DFT results

Calculations on BaVO3 [No. 8] with r2SCAN+U yield a 44 component of the elastic stiffness tensor in Voigt notation of 42.2 GPa, a 55 component of the elastic stiffness tensor in Voigt notation of 35.3 GPa, a 66 component of the elastic stiffness tensor in Voigt notation of 65.3 GPa, a 15 component of the elastic stiffness tensor in Voigt notation of -5.8 GPa, a 25 component of the elastic stiffness tensor in Voigt notation of 1.0 GPa and a 35 component of the elastic stiffness tensor in Voigt notation of 4.0 GPa.
Calculations on Fe3InSnS2 [No. 166] with r2SCAN yield a 11 component of the elastic stiffness tensor in Voigt notation of 142 GPa, a 12 component of the elastic stiffness tensor in Voigt notation of 39.2 GPa, a 13 component of the elastic stiffness tensor in Voigt notation of 46.8 GPa, a 33 component of the elastic stiffness tensor in Voigt notation of 104 GPa, a 44 component of the elastic stiffness tensor in Voigt notation of 46.3 GPa and a 14 component of the elastic stiffness tensor in Voigt notation of -4.3 GPa.
With r2SCAN+rVV10, we obtain for ordered BaTe0.8S0.2 [No. 71] a 44 component of the elastic stiffness tensor in Voigt notation of 12.6 GPa, a 55 component of the elastic stiffness tensor in Voigt notation of 36.1 GPa and a 66 component of the elastic stiffness tensor in Voigt notation of 12.8 GPa.
With r2SCAN, we obtain for CaAs2O6 [P63/mcm] a 11 component of the elastic stiffness tensor in Voigt notation of 316 GPa, a 12 component of the elastic stiffness tensor in Voigt notation of 133 GPa, a 13 component of the elastic stiffness tensor in Voigt notation of 52.1 GPa, a 33 component of the elastic stiffness tensor in Voigt notation of 176 GPa and a 44 component of the elastic stiffness tensor in Voigt notation of 37.8 GPa.
With r2SCAN, we obtain for Ni2RuPdAl4 [No. 166] a 11 component of the elastic stiffness tensor in Voigt notation of 304 GPa, a 12 component of the elastic stiffness tensor in Voigt notation of 142 GPa, a 13 component of the elastic stiffness tensor in Voigt notation of 108 GPa, a 33 component of the elastic stiffness tensor in Voigt notation of 317 GPa, a 44 component of the elastic stiffness tensor in Voigt notation of 34.5 GPa and a 14 component of the elastic stiffness tensor in Voigt notation of -53.5 GPa.
Calculations on Ba3SrBi2S [No. 71] with r2SCAN+rVV10 yield a 11 component of the elastic stiffness tensor in Voigt notation of 73.9 GPa, a 12 component of the elastic stiffness tensor in Voigt notation of 6.0 GPa, a 13 component of the elastic stiffness tensor in Voigt notation of 14.9 GPa, a 22 component of the elastic stiffness tensor in Voigt notation of 80.2 GPa, a 23 component of the elastic stiffness tensor in Voigt notation of 9.6 GPa and a 33 component of the elastic stiffness tensor in Voigt notation of 70.7 GPa.
With r2SCAN, we obtain for BaNb3O7N [No. 8] a 44 component of the elastic stiffness tensor in Voigt notation of 50.8 GPa, a 55 component of the elastic stiffness tensor in Voigt notation of 22.2 GPa, a 66 component of the elastic stiffness tensor in Voigt notation of 39.2 GPa, a 15 component of the elastic stiffness tensor in Voigt notation of -0.1 GPa, a 25 component of the elastic stiffness tensor in Voigt notation of 2.4 GPa and a 35 component of the elastic stiffness tensor in Voigt notation of 0.9 GPa.
With r2SCAN, we obtain for ScNi4Al3 [No. 166] a 11 component of the elastic stiffness tensor in Voigt notation of 272 GPa, a 12 component of the elastic stiffness tensor in Voigt notation of 109 GPa, a 13 component of the elastic stiffness tensor in Voigt notation of 99.1 GPa, a 33 component of the elastic stiffness tensor in Voigt notation of 231 GPa, a 44 component of the elastic stiffness tensor in Voigt notation of 65.8 GPa and a 14 component of the elastic stiffness tensor in Voigt notation of -30.4 GPa.